Simulation summary

According to DD-RSH-CAM, the Ge_Ga defect in cubic Ga₃AlP₄ (space group No. 215) (an ordered alloy) (remark: this charge state isn't settled) has a nearest-neighbour Ge–P distance, charge state +1 of 2.34 Å, a Ge displacement from the ideal lattice site, charge state +1 of 0.01 Å, a nearest-neighbour Ge–P distance, charge state 0 of 2.37 Å and a Ge displacement from the ideal lattice site, charge state 0 of 0.02 Å.